Calculated properties

| Compound | Symmetry | Theory | Result |
|---|---|---|---|
| CuIr2Si | Fm-3m, no. 225 | DFT-r2SCAN | bare intraband plasma frequency ħω_p 6.19 eV; energy of the lowest-lying plasmon 20.70 eV; solar absorptance of an opaque sample 43 %; luminous transmittance T_lum for a 10 nm thin film 25 %; average interband dielectric loss factor ε″ over the 800–2500 nm band 16 |
| HfNbCAs | P63mc | DFT-r2SCAN | bare intraband plasma frequency ħω_p 2.76 eV; minimum unscreened plasma energy over polarizations 2.57 eV; energy of the lowest-lying plasmon 20.92 eV; solar absorptance of an opaque sample 46 %; luminous transmittance T_lum for a 10 nm thin film 29 %; hyperbolic spectral bandwidth Δ(ħω) 0.00 eV |